Calculated properties

low-density a-InGaZnO4 (ρ = 5.53 g/cm³), Zn atom (neighbours O at 1.89, 1.89 and 1.91 Å; nearest metal Ga at 2.99 Å; 2.59 Å from the defect) at an O vacancy (charge +2; the missing O was bonded to 2 In and 1 Zn; nearest metals In at 2.2 Å, In at 2.4 Å, Zn at 2.6 Å, Zn at 3.7 Å and Zn at 3.7 Å)
functional: LAK ΔSCF on r2SCAN geometries
remark: not checked against measurements; a learned potential made the glass; without the cell's charged background, about 0.2 eV higher per unit of positive charge
ΔEB(Zn 2p) with respect to the pristine-film Zn average: 0.75 eV